crystal & space group & functional & result \\
\hline
monoclinic C₂Ga₃NZr₆ & #12 & r2SCAN & unscreened plasma energy of the conduction electrons 3.37 eV; lowest of the three principal unscreened plasma energies 1.63 eV; energy of the lowest plasmon mode 16.10 eV; solar-weighted absorptance of an optically thick sample 45 %; light transmittance τ_v of a 10 nm layer 23 %; bandwidth of hyperbolic dispersion 0.00 eV \\
BaCoNiP2 & I-4m2 & r2SCAN & G-modulus 49.6 GPa; E-modulus 124 GPa; Poisson's ratio (μ) 0.25; ρ 5.80 g/cm3; bulk modulus under hydrostatic loading 83.2 GPa; universal elastic anisotropy index 0.44 \\
orthorhombic CaGa₃Th & #63 & r2SCAN & per-atom electron population of the occupied Ga(4p) states 2.4; occupied Ga 4p band center relative to the Fermi level -2.27 eV \\
orthorhombic Ga₃Sn₅ & #65 & r2SCAN & mean Ga Bader volume 21.0 Å^3; mean Sn Bader volume 26.1 Å^3 \\